HSE06 on r²SCAN+rVV10 geometries run on polar orthorhombic (Pca21) HfO2 with Er on 6.25% of the cation sites and compensating vacancies on 1.56% of the O sites, film orientation (001), biaxial strain -2%, one Hf30Er2O63 SQS, switching path: uniform, polar ↔ spacer layer swap (remark: not checked against measurements) finished: barrier height for polarization switching = 63.7 meV per formula unit